When cesium azide in P4/mmm is calculated with GGA-PBEsol, the CBM effective mass is 0.54 m_0.